DFT results

AgInY₄ (P4/mmm, no. 123), (110) slab, 7.5 Å film
functional: r2SCAN
electronic density of states near the Fermi level (within about 0.2 eV): 0.990 states/eV per atom

LaRhGa (P-62m), (10-10) surface, 18.4 Å film
functional: PBEsol
electron work function: 2.71 eV

CdHgMgS₄Zn (C2, no. 5)
functional: HSE12
theoretical bandgap energy: 2.68 eV

CoFeGaNb (F4̄3m, no. 216)
functional: MACE-MPA-0 (machine-learned potential)
volume per atom: 13.1 Å³/atom

Ga₂In₄SSe₅ (P3m1, no. 156), neutral indium-site vacancy (site 3 of 4), 36-atom cell
functional: HSE06+D3(BJ)
theoretical largest gap near EF: 0.352 eV
theoretical E_LUMO − E_HOMO: 0.000 eV

AlCuPd₂ (I4/mmm, no. 139), (100) slab, 6.0 Å film
functional: PBEsol
electron work function: 4.70 eV

L1₂-ordered AgPt₃, (311) slab, 3.6 Å film
functional: PBEsol
electron work function: 5.20 eV

Ca2Ni2Ge (C2/c), (010) surface, 11.0 Å film
functional: r2SCAN
average nearest-neighbor distance: 2.556 Å
slab thickness between the outermost nuclei: 9.897 Å
minimum nearest-neighbour distance: 2.264 Å